Simulation summary

With ωB97M-V/SMD//B3LYP-D4 with no outer waters, we obtain for aqueous [Ti(SO4)(H2O)5]⁺ (octahedral, doublet, ligand bound by 1 sulfuryl O; ligand, in any protonation state: sulfate) a q$_{IAO}$(Ti) of 1.46 e, a Σq_IAO over the SO$_{4}$ ligand of -1.37 e, an average H2O ligand charge (IAO) of 0.18 e, an IAO charge on the most positive H of 0.452 e and a Ti spin population of 0.99.